Computed values

When gas-phase fragmentation of the CF3I⁻ anion to I⁻ and neutral CF3 is calculated with ωB97M-V//ωB97X-D3(BJ) (remark: not checked against measurements), the dissociation energy at 0 K is 0.54 eV.